Calculated properties

compound; symmetry; case; experimental value; functional; result
CdZn3SeTe3; R3m; -; -; DFT (r2SCAN); "lattice parameter along the a axis 4.328 Å; lattice constant c 42.35 Å; mass density 5.585 g cm⁻³; nearest-neighbor distance averaged over all atoms 2.599 Å; distance from zinc to the closest atom in its first coordination shell 2.452 Å; longest Zn–X distance (X = first-shell neighbor) 2.651 Å"
KBiSe2; #160; P = 3 GPa; -; DFT (r2SCAN); "lattice parameter along the a axis 4.160 Å; lattice constant c 22.96 Å; mass density 5.880 g cm⁻³; nearest-neighbor distance averaged over all atoms 2.996 Å; distance from selenium to the closest atom in its first coordination shell 2.926 Å; longest Se–X distance (X = first-shell neighbor) 3.247 Å"
CdHgSeTe; #6; uniaxially strained by -0.8% along [001]; -; DFT (r2SCAN); "lattice parameter along the a axis 6.372 Å; length of lattice vector b 4.512 Å; lattice constant c 8.941 Å; mass density 6.713 g cm⁻³; nearest-neighbor distance averaged over all atoms 2.716 Å; distance from selenium to the closest atom in its first coordination shell 2.672 Å"
AuPS2; #6; -; -; HSE06+D3; "lattice parameter along the a axis 5.496 Å; length of lattice vector b 3.215 Å; lattice constant c 5.541 Å; mass density 5.276 g cm⁻³; nearest-neighbor distance averaged over all atoms 2.102 Å; conventional unit cell angle β 110.1 degrees"
SnGeO2; #99; -4.5% isotropic strain within the (001) plane; -; rVV10; "lattice parameter along the a axis 3.606 Å; lattice constant c 4.890 Å; mass density 5.831 g cm⁻³; nearest-neighbor distance averaged over all atoms 2.115 Å; distance from tin to the closest atom in its first coordination shell 2.215 Å; longest Sn–X distance (X = first-shell neighbor) 2.215 Å"
MgSiPAs; #9; -; -; DFT (r2SCAN); "lattice parameter along the a axis 8.230 Å; length of lattice vector b 8.232 Å; lattice constant c 6.596 Å; mass density 2.977 g cm⁻³; nearest-neighbor distance averaged over all atoms 2.352 Å; conventional unit cell angle β 127.8 degrees"
Mg2Zn2S3Se; Pm; +1.6% uniaxial strain along [010]; -; DFT (r2SCAN); "lattice parameter along the a axis 6.428 Å; length of lattice vector b 4.024 Å; lattice constant c 6.821 Å; mass density 3.337 g cm⁻³; nearest-neighbor distance averaged over all atoms 2.381 Å; distance from selenium to the closest atom in its first coordination shell 2.454 Å"
CaCuO2; #123; uniaxially strained by -1.5% along [110]; unstrained CaCuO2 (tetragonal, P4/mmm): a = 3.85, c = 3.16 Å; DFT (r2SCAN); "lattice parameter along the a axis 3.814 Å; lattice constant c 3.170 Å; mass density 4.885 g cm⁻³; nearest-neighbor distance averaged over all atoms 2.050 Å; distance from oxygen to the closest atom in its first coordination shell 1.907 Å; longest O–X distance (X = first-shell neighbor) 1.907 Å"
YHBrI; #160; -; -; rVV10; "lattice parameter along the a axis 3.935 Å; lattice constant c 22.05 Å; mass density 4.998 g cm⁻³; nearest-neighbor distance averaged over all atoms 2.658 Å"
Al3BN2P2; #115; -; -; hybrid DFT (HSE06); "lattice parameter along the a axis 3.318 Å; lattice constant c 9.315 Å; mass density 2.943 g cm⁻³; nearest-neighbor distance averaged over all atoms 1.954 Å; distance from aluminum to the closest atom in its first coordination shell 1.927 Å; longest Al–X distance (X = first-shell neighbor) 1.943 Å"
fluorite-type CoSi2; Fm-3m; +1% biaxial strain in the (111) plane; "unstrained CoSi2 (C1, Fm-3m): a = 5.35 Å; unstrained CoSi2 (cubic, Fm-3m): density = 4.9 g/cm³ (298 K)"; DFT (r2SCAN); "lattice parameter along the a axis 5.338 Å; mass density 5.027 g cm⁻³; nearest-neighbor distance averaged over all atoms 2.300 Å; distance from cobalt to the closest atom in its first coordination shell 2.300 Å; longest Co–X distance (X = first-shell neighbor) 2.315 Å; strain component in the direction normal to (111) -0.690 %"
Ag2AsS3; #44; -; -; DFT (PBEsol); "lattice parameter along the a axis 4.399 Å; length of lattice vector b 11.43 Å; lattice constant c 5.134 Å; mass density 4.976 g cm⁻³; nearest-neighbor distance averaged over all atoms 2.343 Å; distance from arsenic to the closest atom in its first coordination shell 2.235 Å"
MgSc2InN; #123; -; -; DFT (PBEsol); "lattice parameter along the a axis 4.412 Å; lattice constant c 4.335 Å; mass density 4.782 g cm⁻³; nearest-neighbor distance averaged over all atoms 2.368 Å"
Mg2Hf2AsP3; #6; P = 3 GPa; -; DFT (r2SCAN); "lattice parameter along the a axis 6.458 Å; length of lattice vector b 3.724 Å; lattice constant c 6.547 Å; mass density 6.401 g cm⁻³; nearest-neighbor distance averaged over all atoms 2.622 Å; distance from magnesium to the closest atom in its first coordination shell 2.630 Å"
MgCdSeS; Pmm2; -; -; hybrid DFT (HSE06); "lattice parameter along the a axis 3.865 Å; length of lattice vector b 5.450 Å; lattice constant c 7.749 Å; mass density 5.040 g cm⁻³; nearest-neighbor distance averaged over all atoms 2.691 Å; distance from selenium to the closest atom in its first coordination shell 2.672 Å"
HgTl2PbCl4; C2/m; -2% biaxial strain in the (100) plane; -; DFT (r2SCAN); "lattice parameter along the a axis 13.97 Å; length of lattice vector b 4.284 Å; lattice constant c 8.824 Å; mass density 6.444 g cm⁻³; nearest-neighbor distance averaged over all atoms 3.007 Å; distance from chlorine to the closest atom in its first coordination shell 2.875 Å"
GeSi5; Imm2; +3% uniaxial strain along [001]; -; DFT (PBEsol); "lattice parameter along the a axis 3.837 Å; length of lattice vector b 11.50 Å; lattice constant c 5.627 Å; mass density 2.849 g cm⁻³; nearest-neighbor distance averaged over all atoms 2.368 Å; distance from germanium to the closest atom in its first coordination shell 2.401 Å"
BeZnSe2; P-4m2; +2% uniaxial strain along [001]; -; DFT (r2SCAN); "lattice parameter along the a axis 3.790 Å; lattice constant c 5.575 Å; mass density 4.817 g cm⁻³; nearest-neighbor distance averaged over all atoms 2.314 Å; distance from zinc to the closest atom in its first coordination shell 2.437 Å; longest Zn–X distance (X = first-shell neighbor) 2.437 Å"
BeIn2SnAs2P2; #5; P = 2 GPa; -; hybrid DFT (HSE06); "lattice parameter along the a axis 12.82 Å; length of lattice vector b 5.675 Å; lattice constant c 5.672 Å; mass density 5.098 g cm⁻³; nearest-neighbor distance averaged over all atoms 2.333 Å; distance from arsenic to the closest atom in its first coordination shell 2.278 Å"
Rh2GeSb; #26; -; -; DFT (r2SCAN); "lattice parameter along the a axis 3.706 Å; length of lattice vector b 6.447 Å; lattice constant c 5.700 Å; mass density 9.759 g cm⁻³; nearest-neighbor distance averaged over all atoms 2.485 Å"
MgAg2SiSe4; Pmn21; -; -; DFT (PBEsol); "lattice parameter along the a axis 7.995 Å; length of lattice vector b 7.199 Å; lattice constant c 6.793 Å; mass density 4.961 g cm⁻³; nearest-neighbor distance averaged over all atoms 2.392 Å; mean shortest distance from Se to any other atom 2.292 Å"
PtPbBiO6; P312; +1.2% biaxial strain in the (0001) plane; -; DFT (r2SCAN); "lattice parameter along the a axis 5.512 Å; lattice constant c 4.799 Å; mass density 9.299 g cm⁻³; nearest-neighbor distance averaged over all atoms 2.057 Å; distance from oxygen to the closest atom in its first coordination shell 1.996 Å; longest O–X distance (X = first-shell neighbor) 2.152 Å"
In3Al2NP4; #160; -; -; DFT (r2SCAN); "lattice parameter along the a axis 3.926 Å; lattice constant c 48.01 Å; mass density 4.168 g cm⁻³; nearest-neighbor distance averaged over all atoms 2.301 Å"
K2NaLiZn2Te4; #21; -; -; DFT (r2SCAN); "lattice parameter along the a axis 6.339 Å; length of lattice vector b 15.00 Å; lattice constant c 6.335 Å; mass density 4.132 g cm⁻³; nearest-neighbor distance averaged over all atoms 2.942 Å"